Relaxed structures from a DFT study of C on In's site at the P core of the 90° Shockley partial in InP (F-43m)

They can include metastable forms and reference structures, such as a clean host or a free molecule. Learned potentials proposed many of the starting structures, and made any amorphous part.

The defect in the dipole's cell (CIn287P288, charge +1), relaxed in r2SCAN:
576
Lattice="20.4103 -20.5032 0.021 22.9027 20.5032 -0.0398 0 0 16.707" pbc="T T T"
P 11.416 -10.71 0.015
In 21.088 -9.824 0.005
P 21.148 -7.262 0.006
P 28.294 -7.248 0.005
In 8.96 -6.394 0.008
In 23.56 -6.39 0.009
In 30.687 -6.405 0.033
P 16.482 -3.854 -0.002
P 37.655 -3.876 0.049
P 8.873 -3.823 0.006
P 23.73 -3.83 0.008
P 30.748 -3.843 -0.009
In 3.967 -2.997 0.002
In 18.935 -2.997 0.003
In 26.147 -2.94 0.02
P 19.336 -0.453 0.008
In 1.116 0.424 0.004
In 8.266 0.432 0.017
In 21.766 0.438 -0.008
P 22.052 2.988 -0.01
In 31.816 3.739 0.031
In 17.365 3.904 -0.01
In 24.476 3.863 -0.016
P 31.878 6.323 0.008
P 17.42 6.446 0.005
P 24.59 6.418 -0.012
In 34.302 7.2 -0.011
In 19.822 7.286 -0.006
In 27.017 7.257 -0.011
P 12.647 9.825 -0.006
P 19.832 9.836 0.008
P 27.051 9.82 -0.013
In 15.036 10.682 0.044
In 22.232 10.692 -0.011
In 29.479 10.653 0.002
P 22.181 13.249 -0.011
P 29.45 13.226 -0.02
In 17.372 14.08 0.022
In 24.586 14.096 -0.023
P 24.46 16.654 -0.035
In 19.616 17.503 -0.011
P 3.551 -0.453 0.059
In 14.644 0.634 0.139
P 14.986 13.228 0.12
In 33.077 -2.909 0.323
P 33.539 -0.312 0.798
C 32.293 0.595 1.629
In 11.919 0.66 1.599
P 35.836 -0.49 1.865
In 12.665 -6.346 2.037
P 12.736 -3.749 1.95
P 30.649 -0.217 1.983
In 25.427 0.435 2.003
In 40.847 0.436 2.05
P 32.778 2.352 2.011
P 11.425 3.111 2.009
In 35.443 3.486 2.027
In 28.152 3.81 2.043
In 6.764 3.902 2.023
P 35.452 6.158 2.044
In 9.063 7.313 2.031
P 22.856 20.056 2.049
P 17.624 -17.516 2.087
In 20.031 -16.652 2.094
P 19.915 -14.096 2.09
P 27.092 -14.059 2.074
In 14.973 -13.355 2.088
In 22.317 -13.232 2.09
P 15.015 -10.752 2.086
P 22.298 -10.673 2.089
P 29.453 -10.654 2.081
In 17.441 -9.862 2.092
In 31.86 -9.852 2.094
In 10.21 -9.817 2.108
In 24.697 -9.793 2.092
P 17.513 -7.285 2.098
P 31.841 -7.317 2.101
P 10.228 -7.22 2.095
P 24.76 -7.233 2.09
In 19.943 -6.42 2.093
In 27.164 -6.349 2.094
P 20.107 -3.854 2.097
P 5.23 -3.835 2.101
P 27.356 -3.778 2.086
In 7.651 -2.958 2.128
In 15.256 -2.984 2.062
In 22.539 -2.971 2.083
In 36.436 -2.988 2.12
In 29.808 -2.91 2.129
P 15.779 -0.454 2.142
P 22.963 -0.43 2.062
In 4.791 0.431 2.112
In 18.213 0.438 2.1
P 4.41 2.976 2.072
P 18.471 2.987 2.084
P 25.692 2.988 2.054
In 20.883 3.856 2.079
In 13.798 3.994 2.075
P 20.988 6.411 2.084
P 28.235 6.377 2.067
P 13.837 6.512 2.085
In 30.69 7.167 2.123
In 16.248 7.297 2.097
In 23.396 7.278 2.077
P 16.239 9.837 2.119
P 23.43 9.836 2.08
P 30.706 9.764 2.085
In 18.633 10.686 2.095
In 25.844 10.687 2.075
P 18.579 13.234 2.101
P 25.811 13.251 2.069
In 20.968 14.093 2.079
In 28.23 14.099 2.069
P 20.837 16.646 2.066
In 23.223 17.508 2.051
In 34.196 -6.406 2.232
P 7.275 -0.4 2.207
P 34.088 -3.864 2.43
P 12.218 -0.434 3.927
In 29.079 0.423 4.017
In 37.105 0.388 4.012
P 13.858 -7.226 4.149
In 11.596 -2.955 4.103
In 26.137 -2.959 4.145
P 26.605 -0.432 4.079
P 39.603 -0.435 4.09
P 36.824 2.931 4.132
P 14.907 2.997 4.139
In 39.26 3.814 4.119
In 24.492 3.853 4.143
In 10.288 3.989 4.129
P 10.259 6.514 4.126
In 34.281 7.135 4.128
P 24.446 16.646 4.142
In 19.623 17.528 4.14
P 21.237 -17.523 4.178
In 23.628 -16.653 4.178
P 16.263 -14.128 4.17
P 23.509 -14.102 4.177
In 18.681 -13.261 4.172
In 25.897 -13.237 4.172
P 11.412 -10.758 4.176
P 18.674 -10.699 4.174
P 25.859 -10.688 4.176
In 13.818 -9.825 4.162
In 21.087 -9.834 4.174
In 28.252 -9.843 4.171
P 21.15 -7.273 4.173
P 28.256 -7.304 4.182
In 30.663 -6.542 4.195
In 16.307 -6.395 4.178
In 23.558 -6.394 4.17
In 9.023 -6.305 4.187
P 30.672 -4.021 4.219
P 37.674 -3.865 4.183
P 16.429 -3.819 4.186
P 23.723 -3.838 4.16
P 9.048 -3.686 4.191
In 3.946 -3.006 4.18
In 18.903 -2.981 4.174
P 3.574 -0.455 4.166
P 19.318 -0.437 4.213
In 1.151 0.43 4.151
In 14.656 0.446 4.244
In 21.776 0.434 4.16
P 22.065 2.985 4.158
P 29.308 2.953 4.179
P 7.91 3.125 4.154
In 31.851 3.432 4.237
In 17.312 3.854 4.175
P 31.902 6.12 4.159
P 17.397 6.408 4.184
P 24.601 6.414 4.157
In 12.657 7.331 4.177
In 19.8 7.264 4.173
In 27.028 7.26 4.15
P 19.82 9.817 4.178
P 27.072 9.832 4.155
P 12.638 9.861 4.179
In 15.043 10.67 4.206
In 22.22 10.681 4.169
In 29.503 10.683 4.16
P 22.173 13.237 4.166
P 29.503 13.274 4.151
In 17.378 14.088 4.184
In 24.575 14.088 4.154
In 8.259 0.618 4.338
P 15.005 13.207 4.25
In 32.912 -2.947 4.573
P 32.167 -0.53 5.18
In 10.95 0.635 5.839
P 30.143 -0.661 6.053
P 20.118 -3.849 6.247
In 22.55 -2.973 6.244
P 36.137 -0.507 6.171
P 22.981 -0.436 6.226
In 25.424 0.442 6.181
In 40.844 0.429 6.168
P 25.671 2.994 6.239
P 11.425 3.094 6.207
In 20.886 3.848 6.245
In 28.106 3.844 6.248
P 13.829 6.445 6.248
P 28.23 6.399 6.242
P 35.551 6.373 6.235
In 30.698 7.146 6.214
In 9.062 7.306 6.232
In 23.399 7.268 6.246
P 30.711 9.75 6.23
In 25.842 10.674 6.241
P 25.803 13.238 6.24
In 28.221 14.08 6.233
P 20.834 16.654 6.228
In 23.222 17.517 6.227
P 22.882 20.07 6.2
P 17.596 -17.524 6.255
In 20.012 -16.668 6.262
P 19.897 -14.11 6.264
P 27.086 -14.057 6.273
In 22.302 -13.253 6.266
In 15.059 -13.249 6.26
P 15.051 -10.677 6.251
P 22.273 -10.696 6.266
P 29.449 -10.659 6.264
In 10.214 -9.829 6.258
In 17.475 -9.829 6.259
In 24.67 -9.829 6.262
In 31.851 -9.845 6.295
P 17.533 -7.264 6.252
P 24.701 -7.28 6.267
P 31.845 -7.312 6.304
P 10.231 -7.229 6.269
In 19.959 -6.408 6.257
In 27.1 -6.446 6.273
In 12.667 -6.346 6.258
P 5.212 -3.86 6.261
P 27.164 -3.902 6.27
P 12.739 -3.744 6.266
In 29.551 -3.13 6.286
In 7.63 -2.982 6.266
In 36.519 -3.041 6.293
In 15.248 -2.935 6.297
P 7.075 -0.457 6.32
In 4.666 0.435 6.272
In 18.114 0.437 6.304
P 4.395 2.985 6.251
P 18.473 2.982 6.259
In 35.628 3.808 6.259
In 6.755 3.904 6.28
In 13.84 3.901 6.252
P 20.99 6.407 6.257
In 16.229 7.282 6.273
P 16.229 9.827 6.293
P 23.427 9.828 6.253
In 18.628 10.672 6.264
P 18.581 13.221 6.261
In 20.966 14.098 6.251
In 34.238 -6.496 6.376
P 15.641 -0.387 6.417
P 33.233 2.873 6.402
P 34.201 -3.969 6.493
In 33.811 0.372 6.85
P 10.54 -0.48 8.1
In 29.092 0.416 8.205
In 37.369 0.389 8.191
In 13.84 -9.824 8.344
P 13.897 -7.247 8.324
In 16.337 -6.409 8.345
P 16.49 -3.85 8.339
In 11.282 -2.965 8.269
In 18.94 -2.989 8.342
P 19.376 -0.453 8.326
P 39.768 -0.455 8.298
P 26.606 -0.43 8.266
In 21.794 0.439 8.305
P 36.882 2.925 8.335
P 7.932 2.994 8.342
P 22.061 2.99 8.337
P 29.375 2.961 8.301
P 15.005 3.113 8.347
In 39.29 3.84 8.322
In 10.279 3.934 8.323
In 24.481 3.858 8.328
P 24.597 6.415 8.335
P 10.251 6.469 8.313
In 34.305 7.219 8.324
In 12.653 7.281 8.34
In 19.83 7.298 8.348
In 27.022 7.26 8.331
P 12.644 9.815 8.346
P 27.051 9.82 8.334
In 29.484 10.634 8.319
In 22.233 10.698 8.342
P 29.446 13.209 8.321
P 22.179 13.254 8.341
In 24.585 14.1 8.329
P 24.46 16.658 8.316
In 19.647 17.493 8.333
P 21.224 -17.528 8.351
In 23.613 -16.658 8.361
P 16.279 -14.102 8.354
P 23.511 -14.101 8.353
In 18.695 -13.247 8.357
In 25.888 -13.196 8.35
P 11.417 -10.695 8.363
P 18.673 -10.684 8.354
P 25.872 -10.651 8.351
In 21.086 -9.827 8.355
In 28.272 -9.803 8.352
P 21.134 -7.266 8.355
P 28.303 -7.255 8.361
In 8.953 -6.412 8.36
In 23.543 -6.397 8.355
In 30.707 -6.42 8.389
P 30.795 -3.866 8.383
P 37.705 -3.927 8.37
P 8.861 -3.846 8.372
P 23.684 -3.837 8.351
In 3.97 -2.997 8.36
In 26.091 -2.956 8.351
P 3.59 -0.446 8.399
In 1.146 0.424 8.351
In 8.173 0.433 8.437
In 31.862 3.753 8.401
In 17.381 3.924 8.352
P 31.881 6.333 8.354
P 17.433 6.465 8.36
P 19.832 9.846 8.356
In 15.041 10.65 8.393
In 17.392 14.035 8.359
P 15.003 13.19 8.451
In 33.204 -3.08 8.649
In 14.557 0.601 8.555
P 33.969 -0.625 9.294
In 12.07 0.604 9.826
P 36.035 -0.632 10.14
P 12.767 -3.738 10.287
In 25.374 0.451 10.348
P 17.634 -17.514 10.44
In 20.04 -16.655 10.447
P 19.916 -14.1 10.442
P 27.078 -14.054 10.426
In 15.026 -13.282 10.443
In 22.317 -13.242 10.444
P 15.037 -10.699 10.441
P 22.286 -10.685 10.441
P 29.444 -10.662 10.437
In 17.462 -9.835 10.445
In 24.682 -9.816 10.443
P 17.517 -7.265 10.449
P 24.719 -7.262 10.441
P 10.238 -7.197 10.448
In 19.943 -6.409 10.445
In 27.118 -6.409 10.441
In 12.678 -6.324 10.381
P 27.227 -3.855 10.433
P 20.093 -3.846 10.449
In 22.519 -2.968 10.436
In 15.294 -2.937 10.409
P 30.037 -0.492 10.368
P 22.933 -0.427 10.412
In 18.302 0.431 10.448
In 40.874 0.442 10.404
P 4.386 2.971 10.427
P 11.428 3.041 10.381
P 18.502 2.989 10.434
P 25.694 2.997 10.408
In 35.539 3.702 10.412
In 28.155 3.824 10.403
In 6.736 3.908 10.402
In 20.897 3.861 10.431
In 13.785 3.964 10.404
P 35.507 6.303 10.407
P 20.999 6.418 10.436
P 28.234 6.392 10.417
P 13.838 6.492 10.442
In 30.671 7.229 10.44
In 9.053 7.307 10.393
In 23.406 7.28 10.427
P 23.432 9.839 10.431
P 30.706 9.81 10.425
In 25.846 10.692 10.423
P 25.81 13.254 10.421
In 20.97 14.089 10.437
In 28.232 14.095 10.417
P 20.845 16.644 10.426
In 23.231 17.507 10.409
P 22.881 20.057 10.4
In 31.855 -9.879 10.451
In 10.217 -9.789 10.454
P 31.845 -7.349 10.461
P 5.227 -3.84 10.457
In 36.525 -3.145 10.476
In 29.629 -3.031 10.454
In 7.646 -2.946 10.496
P 15.924 -0.446 10.46
In 4.781 0.428 10.496
P 33.023 2.879 10.549
In 16.244 7.291 10.453
P 16.237 9.832 10.483
In 18.634 10.675 10.453
P 18.582 13.223 10.461
In 34.229 -6.528 10.592
P 7.234 -0.401 10.625
P 34.174 -4 10.779
In 32.35 0.412 10.978
P 12.344 -0.439 12.197
In 11.643 -2.907 12.439
P 39.59 -0.439 12.423
In 28.834 0.436 12.402
In 37.107 0.418 12.376
P 21.231 -17.526 12.54
In 23.623 -16.66 12.542
P 16.28 -14.111 12.525
P 23.505 -14.107 12.535
In 18.697 -13.254 12.529
In 25.893 -13.239 12.532
P 11.423 -10.69 12.536
P 18.678 -10.691 12.529
P 25.852 -10.691 12.532
In 28.245 -9.851 12.529
In 13.836 -9.786 12.52
In 21.09 -9.832 12.53
P 21.139 -7.272 12.529
P 28.246 -7.315 12.532
P 13.868 -7.197 12.503
In 16.317 -6.378 12.535
In 23.545 -6.399 12.528
In 9.034 -6.27 12.54
P 30.648 -4.052 12.529
P 16.439 -3.808 12.543
P 23.682 -3.843 12.522
P 9.074 -3.655 12.547
In 3.943 -3.008 12.539
In 18.911 -2.972 12.539
In 26.087 -2.975 12.514
P 3.56 -0.458 12.547
P 26.443 -0.43 12.488
In 1.143 0.426 12.526
In 14.73 0.411 12.524
In 21.81 0.438 12.543
P 14.926 2.98 12.47
P 22.07 2.99 12.518
P 29.341 2.96 12.515
P 36.856 2.964 12.483
P 7.875 3.101 12.499
In 39.291 3.83 12.478
In 17.314 3.851 12.511
In 24.491 3.856 12.499
In 10.252 3.966 12.463
P 17.405 6.406 12.537
P 24.607 6.419 12.511
P 10.254 6.5 12.477
In 34.308 7.225 12.496
In 12.649 7.318 12.523
In 19.805 7.265 12.525
In 27.029 7.28 12.501
P 19.822 9.819 12.54
P 27.075 9.849 12.507
P 12.638 9.85 12.537
In 22.222 10.68 12.523
In 29.503 10.711 12.511
P 22.172 13.237 12.526
P 29.513 13.296 12.503
In 24.576 14.088 12.512
P 24.441 16.645 12.505
In 19.639 17.524 12.505
In 30.658 -6.57 12.55
P 37.703 -3.901 12.584
P 19.369 -0.437 12.585
In 31.835 3.791 12.611
P 31.87 6.364 12.556
In 15.045 10.652 12.582
In 17.39 14.052 12.559
In 8.359 0.586 12.737
P 15.012 13.188 12.655
In 32.941 -3.112 12.851
P 32.26 -0.624 13.432
In 10.866 0.62 13.951
P 30.204 -0.601 14.305
P 36.129 -0.496 14.515
In 40.797 0.425 14.535
P 11.429 3.057 14.52
In 13.805 3.9 14.54
P 17.6 -17.523 14.617
In 20.015 -16.667 14.624
P 19.899 -14.109 14.625
P 27.086 -14.056 14.632
In 22.305 -13.251 14.624
In 15.074 -13.231 14.613
P 15.057 -10.662 14.606
P 22.276 -10.692 14.623
P 29.45 -10.655 14.62
In 10.217 -9.803 14.629
In 17.481 -9.821 14.616
In 24.673 -9.823 14.618
In 31.853 -9.841 14.649
P 17.536 -7.257 14.612
P 24.707 -7.27 14.62
P 10.235 -7.207 14.626
In 19.962 -6.405 14.62
In 27.107 -6.429 14.62
In 12.672 -6.335 14.614
P 5.213 -3.862 14.615
P 27.182 -3.878 14.616
P 20.119 -3.846 14.618
P 12.744 -3.741 14.619
In 29.568 -3.084 14.577
In 7.622 -2.952 14.61
In 22.552 -2.972 14.627
In 36.49 -3.041 14.649
P 22.972 -0.433 14.636
In 25.406 0.453 14.636
P 4.391 2.98 14.615
P 18.468 2.982 14.608
P 25.664 3.003 14.599
In 20.884 3.849 14.603
In 6.753 3.901 14.607
In 28.096 3.858 14.566
In 35.643 3.854 14.598
P 13.834 6.444 14.594
P 20.991 6.406 14.612
P 28.22 6.416 14.597
P 35.56 6.41 14.588
In 30.658 7.243 14.637
In 9.061 7.308 14.574
In 16.231 7.279 14.623
In 23.401 7.268 14.6
P 23.43 9.827 14.607
P 30.699 9.821 14.609
In 18.63 10.674 14.63
In 25.845 10.676 14.599
P 18.58 13.223 14.648
P 25.806 13.237 14.596
In 20.965 14.099 14.612
In 28.223 14.082 14.589
P 20.828 16.657 14.602
In 23.217 17.519 14.591
P 22.844 20.069 14.562
P 31.842 -7.305 14.666
In 15.246 -2.95 14.653
P 7.042 -0.449 14.69
P 15.666 -0.402 14.743
In 4.66 0.426 14.661
In 18.144 0.437 14.653
P 33.208 2.996 14.692
P 16.234 9.824 14.667
In 34.222 -6.455 14.759
P 34.153 -3.906 14.909
In 33.851 0.548 15.056
P 10.713 -0.427 16.376
In 11.297 -2.944 16.62
P 26.729 -0.425 16.649
In 29.274 0.428 16.613
In 37.275 0.363 16.63
P 29.345 2.982 16.617
In 10.287 3.944 16.6
P 21.227 -17.524 16.714
In 23.618 -16.655 16.716
P 16.27 -14.111 16.708
P 23.513 -14.098 16.713
In 18.689 -13.249 16.715
In 25.892 -13.195 16.706
P 18.674 -10.685 16.711
P 25.874 -10.648 16.708
In 13.836 -9.833 16.706
In 28.271 -9.798 16.705
P 13.892 -7.253 16.684
In 16.333 -6.418 16.707
P 39.702 -0.451 16.663
P 36.866 2.911 16.659
P 7.95 2.99 16.672
P 14.945 3.14 16.685
In 39.279 3.832 16.678
P 10.258 6.476 16.656
In 12.658 7.29 16.679
